First-principles data

compound & space group & method & result \\
\hline
Ag$_2$AlInTe$_4$ & I-4, #82 & r2SCAN meta-GGA & band edge's slope at 300 K (valence edge at a fixed lattice) 0.00 meV/K; band edge's zero point shift (valence edge at a fixed lattice) 13 meV; band edge's shift at 300 K (valence edge at a fixed lattice) 7 meV \\
MgCd4O5 & I-4 & r2SCAN meta-GGA & band edge's slope at 300 K (conduction edge at a fixed lattice) -0.09 meV/K; band edge's zero point shift (conduction edge at a fixed lattice) -45 meV; band edge's shift at 300 K (conduction edge at a fixed lattice) -61 meV \\
As$_2$BeGe & I-42d, #122 & r2SCAN meta-GGA & band edge's slope at 300 K (conduction edge at a fixed lattice) -0.18 meV/K; band edge's zero point shift (conduction edge at a fixed lattice) -36 meV; band edge's shift at 300 K (conduction edge at a fixed lattice) -72 meV \\
Ir$_2$S$_4$Zn & Fd-3m, #227 & r2SCAN meta-GGA & band edge's slope at 300 K (conduction edge at a fixed lattice) -0.15 meV/K; band edge's zero point shift (conduction edge at a fixed lattice) -27 meV; band edge's shift at 300 K (conduction edge at a fixed lattice) -58 meV \\
In2TeSe4 & I4/m & r2SCAN meta-GGA & band edge's slope at 300 K (conduction edge at a fixed lattice) -0.42 meV/K; band edge's zero point shift (conduction edge at a fixed lattice) -45 meV; band edge's shift at 300 K (conduction edge at a fixed lattice) -145 meV \\
W2SeS3 & Pm & r2SCAN meta-GGA & band edge's slope at 300 K (conduction edge at a fixed lattice) -0.18 meV/K; band edge's zero point shift (conduction edge at a fixed lattice) -29 meV; band edge's shift at 300 K (conduction edge at a fixed lattice) -64 meV \\
zinc-blende CdTe & - & r2SCAN meta-GGA & band edge's slope at 300 K (valence edge at a fixed lattice) 0.19 meV/K; band edge's zero point shift (valence edge at a fixed lattice) 21 meV; band edge's shift at 300 K (valence edge at a fixed lattice) 67 meV \\
Hf$_2$MgO$_5$ & Cmcm, #63 & r2SCAN meta-GGA & band edge's slope at 300 K (conduction edge at a fixed lattice) -0.47 meV/K; band edge's zero point shift (conduction edge at a fixed lattice) -223 meV; band edge's shift at 300 K (conduction edge at a fixed lattice) -302 meV \\
CuGeSe$_7$Y$_3$ & P6$_3$, #173 & r2SCAN meta-GGA & band edge's slope at 300 K (conduction edge at a fixed lattice) -0.40 meV/K; band edge's zero point shift (conduction edge at a fixed lattice) -60 meV; band edge's shift at 300 K (conduction edge at a fixed lattice) -143 meV \\
CaPZn & C2/m, #12 & r2SCAN meta-GGA & band edge's slope at 300 K (conduction edge at a fixed lattice) -0.32 meV/K; band edge's zero point shift (conduction edge at a fixed lattice) -55 meV; band edge's shift at 300 K (conduction edge at a fixed lattice) -120 meV \\
orthorhombic K$_3$S$_4$Sb & - & r2SCAN meta-GGA & band edge's slope at 300 K (valence edge at a fixed lattice) 0.51 meV/K; band edge's zero point shift (valence edge at a fixed lattice) 110 meV; band edge's shift at 300 K (valence edge at a fixed lattice) 216 meV \\
Ba2ZnSbP & P21/m & r2SCAN meta-GGA & band edge's slope at 300 K (valence edge at a fixed lattice) 0.05 meV/K; band edge's zero point shift (valence edge at a fixed lattice) 21 meV; band edge's shift at 300 K (valence edge at a fixed lattice) 31 meV \\
MoO$_{12}$Y$_6$ & R-3, #148 & r2SCAN meta-GGA & band edge's slope at 300 K (conduction edge at a fixed lattice) -0.40 meV/K; band edge's zero point shift (conduction edge at a fixed lattice) -516 meV; band edge's shift at 300 K (conduction edge at a fixed lattice) -590 meV \\
CdMg$_2$Te$_3$ & Cc, #9 & r2SCAN meta-GGA & band edge's slope at 300 K (valence edge at a fixed lattice) 0.35 meV/K; band edge's zero point shift (valence edge at a fixed lattice) 49 meV; band edge's shift at 300 K (valence edge at a fixed lattice) 130 meV \\
O$_4$SnTi & I4$_1$md, #109 & r2SCAN meta-GGA & band edge's slope at 300 K (conduction edge at a fixed lattice) 0.00 meV/K; band edge's zero point shift (conduction edge at a fixed lattice) -166 meV; band edge's shift at 300 K (conduction edge at a fixed lattice) -155 meV \\
Cu$_2$S$_2$SiTe$_2$Zn & C2, #5 & r2SCAN meta-GGA & band edge's slope at 300 K (conduction edge at a fixed lattice) -0.22 meV/K; band edge's zero point shift (conduction edge at a fixed lattice) -38 meV; band edge's shift at 300 K (conduction edge at a fixed lattice) -83 meV \\
BaP4Te2 & Pnma & r2SCAN meta-GGA & band edge's slope at 300 K (conduction edge at a fixed lattice) -0.30 meV/K; band edge's zero point shift (conduction edge at a fixed lattice) -50 meV; band edge's shift at 300 K (conduction edge at a fixed lattice) -115 meV \\
ordered BaTe$_{0.5}$Se$_{0.25}$S$_{0.25}$ & P2/m & r2SCAN meta-GGA & band edge's slope at 300 K (valence edge at a fixed lattice) 0.35 meV/K; band edge's zero point shift (valence edge at a fixed lattice) 63 meV; band edge's shift at 300 K (valence edge at a fixed lattice) 141 meV \\
beta-Al2TiO5 & Cmcm & r2SCAN meta-GGA & band edge's slope at 300 K (valence edge at a fixed lattice) 0.24 meV/K; band edge's zero point shift (valence edge at a fixed lattice) 281 meV; band edge's shift at 300 K (valence edge at a fixed lattice) 311 meV \\
O$_4$WZn & P2/c, #13 & r2SCAN meta-GGA & band edge's slope at 300 K (conduction edge at a fixed lattice) -0.14 meV/K; band edge's zero point shift (conduction edge at a fixed lattice) -172 meV; band edge's shift at 300 K (conduction edge at a fixed lattice) -194 meV \\
chalcopyrite ZnSiAs2 & I-42d & r2SCAN meta-GGA & band edge's slope at 300 K (conduction edge at a fixed lattice) -0.22 meV/K; band edge's zero point shift (conduction edge at a fixed lattice) -37 meV; band edge's shift at 300 K (conduction edge at a fixed lattice) -83 meV \\
NaSmTe$_2$ & R-3m, #166 & r2SCAN meta-GGA & band edge's slope at 300 K (conduction edge at a fixed lattice) -0.13 meV/K; band edge's zero point shift (conduction edge at a fixed lattice) -34 meV; band edge's shift at 300 K (conduction edge at a fixed lattice) -60 meV \\
Cd3ZnTe4 & I-42m & r2SCAN meta-GGA & band edge's slope at 300 K (valence edge at a fixed lattice) 0.15 meV/K; band edge's zero point shift (valence edge at a fixed lattice) 20 meV; band edge's shift at 300 K (valence edge at a fixed lattice) 54 meV \\
β-Ge$_3$N$_4$ & P6$_3$/m, #176 & r2SCAN meta-GGA & band edge's slope at 300 K (conduction edge at a fixed lattice) -0.22 meV/K; band edge's zero point shift (conduction edge at a fixed lattice) -124 meV; band edge's shift at 300 K (conduction edge at a fixed lattice) -163 meV \\